HfSnPtS<sub>6</sub> [P-31c, trigonal] was studied in rev-vdW-DF2, where its hole effective mass (harmonic mean over directions) equals 1.152 m_e and its relative energy vs. P312 ordering equals -0.677 meV/atom. CH<sub>3</sub>SiNO [Pnma, orthorhombic] was studied in r2SCAN+D3(BJ), where its hole effective mass (harmonic mean over directions) equals 2.614 m_e. Within rVV10, HfNbSe<sub>4</sub> [P-3m1, trigonal] (remark: without LO-TO splitting) is found to have a maximum zone-center phonon frequency (no LO-TO splitting) of 269 cm⁻¹. Within rev-vdW-DF2, Sn<sub>3</sub>Zr<sub>2</sub>SSe<sub>9</sub> [P3m1, trigonal] (uniaxial [11-20] strain of -1.5%) is found to have a volume of 25.3 Å3/atom. Mn4Fe4Pt [I4/mmm] was studied in PBEsol, where its net magnetic moment μ equals 1.47 μB/atom. Within PBEsol, NaLu<sub>2</sub>NbO<sub>6</sub> [R3, rhombohedral] (R3 configuration, 25% heteroatomic pairs) is found to have a volume of 12.8 Å3/atom. Within HSE06, CsCr<sub>5</sub>Se<sub>8</sub> [C2/m, monoclinic] (at a pressure of 2 GPa) is found to have a net magnetic moment μ of 1.07 μB/atom. C10H22 [P-1] (at 2 GPa) was studied in non-SCC DFTB+LJ (tight binding), where its calculated bandgap equals 14.99 eV. Rb<sub>2</sub>CuCl<sub>3</sub> [I4/mmm, tetragonal] was studied in r2SCAN, where its calculated bandgap equals 1.81 eV. Within PBEsol, ZrWCoSi<sub>2</sub> [I-4m2, tetragonal] (-1.5% (001) biaxial strain) is found to have a volume of 14.7 Å3/atom. Within PET-OMat-S (machine-learned potential), HfRu<sub>3</sub>Si<sub>4</sub> [Pm, monoclinic] (remark: without LO-TO splitting) is found to have a maximum zone-center phonon frequency (no LO-TO splitting) of 471 cm⁻¹. Within HSE06, anosovite-type Ta<sub>3</sub>N<sub>5</sub> ((100) in-plane biaxial strain of +1%, no out-of-plane cell relaxation) is found to have a calculated smallest direct gap of 2.436 eV. Within SevenNet-l3i5 (machine-learned potential), Ca<sub>2</sub>Pd<sub>3</sub>Ga [R-3m, rhombohedral] is found to have a formation energy per atom of -0.78 eV atom⁻¹. Within HSE06, Nb<sub>3</sub>Cu [Pm-3n, cubic] (fixed Nb<sub>3</sub>Au cell) is found to have a calculated bandgap of 0.00 eV. Within LDA (VWN), FeNi [R-3m] is found to have an electronic density of states near the Fermi level (within about 0.2 eV) of 1.066 states/eV per atom, an avg. Fermi velocity v<sub>F</sub> of 3.225 10⁵ m/s, a spin polarization around the Fermi energy of -28.75 % and a highest spin magnetic moment among all atomic sites of 2.254 μB. When Fe0.5Ni0.5 (alloy, Fm-3m) is measured, the ordered moment is 2.6 μB (for Fe, neutron diffraction and magnetometry). Within HSEsol, MnIrPt<sub>6</sub> [I4/mmm, tetragonal] is found to have an electronic density of states near the Fermi level (within about 0.4 eV) of 0.771 states/eV per atom and a highest spin magnetic moment among all atomic sites of 4.410 μB.